Si4CGe3 (Amm2) by GFN1-xTB (tight binding) => electronic DOS in a window of about ±0.4 eV centered on the Fermi energy 0.161 states/eV per atom
Mo3ReS8 (Imm2, orthorhombic), neutral S vacancy (site 4 of 4), 24-atom supercell by r2SCAN+D3(BJ) => electronic DOS in a window of about ±0.4 eV centered on the Fermi energy 0.171 states/eV per atom
alpha-Ta5Si3 (I4/mcm) by DFT (r2SCAN) => electronic DOS in a window of about ±0.4 eV centered on the Fermi energy 0.330 states/eV per atom
ScZnSi (P-6m2), As substituting for Si, 1 in 12 by rev-vdW-DF2 => electronic DOS in a window of about ±0.4 eV centered on the Fermi energy 0.483 states/eV per atom
Au3Cu5Sn8 (P2/m, monoclinic) by DFT (r2SCAN) => electronic DOS in a window of about ±0.4 eV centered on the Fermi energy 0.329 states/eV per atom
NbCrP (Pnma) by revPBE (remark: doubtful: the cell's symmetry or starting geometry may have kept it from a lower structure) => electronic DOS in a window of about ±0.4 eV centered on the Fermi energy 0.771 states/eV per atom, spin polarization near the Fermi level 17.82 %, largest atomic spin magnetic moment 1.264 μ_B
simple cubic Ge, neutral Ge vacancy, 32-atom supercell by DFT (r2SCAN) => electronic DOS in a window of about ±0.4 eV centered on the Fermi energy 0.415 states/eV per atom
NbMoO4, free-standing 2D crystal by DFT (r2SCAN) (remark: doubtful) => electronic DOS in a window of about ±0.4 eV centered on the Fermi energy 0.305 states/eV per atom
YTiGe (P4/nmm, tetragonal), neutral interstitial H, 24-atom supercell by DFT-PBE => electronic DOS in a window of about ±0.4 eV centered on the Fermi energy 0.980 states/eV per atom
Zr2Nb3SiCN3 (Cm) by DFT (r2SCAN) => electronic DOS in a window of about ±0.4 eV centered on the Fermi energy 0.359 states/eV per atom
NbReSi (P31m), Ge substituting for Si (6-fold site), 1 in 9 by DFT-PBE => electronic DOS in a window of about ±0.4 eV centered on the Fermi energy 0.514 states/eV per atom
NbIn3N4 (Pm-3m, cubic) by DFT-PBE => electronic DOS in a window of about ±0.4 eV centered on the Fermi energy 0.384 states/eV per atom